First-principles data

InGaZnO₄ in a low-density amorphous state at 5.53 g/cm³, In atom (neighbours O at 2.09, 2.10, 2.23 and 2.31 Å; nearest metal In at 3.10 Å; 1.72 Å from the defect) with the most spin in its sphere at an O vacancy holding one H (charge 0; as H on metal; the missing O was bonded to 2 In and 1 Ga; nearest metals In at 1.7 Å, In at 2.1 Å, Ga at 2.9 Å, Zn at 3.0 Å and Ga at 3.1 Å); LAK on r²SCAN geometries (remark: a learned potential made the glass; it may ionize in a larger cell; this form is never the stable one in HSE06); net s spin on the atom (in its PAW sphere): 0.150 electrons; net p spin on the atom (in its PAW sphere): 0.098 electrons; net d spin on the atom (in its PAW sphere): 0.002 electrons
amorphous In-Ga-Zn oxide (In:Ga:Zn = 3:1:1), In atom (neighbours O at 2.14, 2.16, 2.20, 2.21, 2.26 and 2.27 Å; nearest metal In at 3.04 Å; 3.78 Å from the defect) at an O vacancy holding one H (charge 0; as H on metal; the missing O was bonded to 3 In; nearest metals In at 2.0 Å, In at 2.1 Å, In at 2.1 Å, Ga at 3.5 Å and In at 3.8 Å); DFT-r2SCAN (remark: a learned potential made the glass; it may ionize in a larger cell; this form is never the stable one in HSE06); net s spin on the atom (in its PAW sphere): 0.004 electrons; net p spin on the atom (in its PAW sphere): 0.001 electrons; net d spin on the atom (in its PAW sphere): 0.001 electrons
amorphous In-Ga-Zn oxide (In:Ga:Zn = 2:3:1), In atom (neighbours O at 2.08, 2.17, 2.19, 2.27 and 2.47 Å; nearest metal Ga at 2.97 Å; 1.94 Å from the defect) at an O vacancy with one H 2.3 Å away (charge 0; as H on metal; the missing O was bonded to 2 In and 1 Ga; the metals nearest to the vacant site are Ga at 1.6 Å, In at 1.9 Å, In at 3.3 Å, In at 3.4 Å and Ga at 3.6 Å); DFT-r2SCAN (remark: a learned potential made the glass; this form is never the stable one in HSE06); net s spin on the atom (in its PAW sphere): 0.063 electrons; net p spin on the atom (in its PAW sphere): 0.058 electrons; net d spin on the atom (in its PAW sphere): 0.015 electrons
amorphous GaZnO_x (Ga/Zn = 1/1), H atom (neighbours Ga at 1.66 Å (which has 3 O), Ga at 1.83 Å (3 O); nearest O at 2.61 and 2.65 Å) at an O vacancy holding one H (charge 0; as H on metal; the missing O was bonded to 3 Ga; nearest metals Ga at 1.6 Å, Ga at 2.0 Å, Ga at 2.1 Å, Zn at 3.2 Å and Zn at 3.3 Å); LAK on r²SCAN geometries (remark: a learned potential made the glass; it may ionize in a larger cell; this form is never the stable one in HSE06); net s spin on the atom (in its PAW sphere): 0.026 electrons